At the GGA-PBEsol level, Si lattice sites left vacant at random in hexagonal TaSi$_2$ (P6$_2$22) (3.2 defects per 100 lattice sites, i.e. 5% of the Si sublattice) shows a shortest distance from Ta to the nearest Ta of 3.14 Å, a shortest distance from Ta to the nearest Si of 2.55 Å and a shortest distance from Si to the nearest Si of 2.47 Å.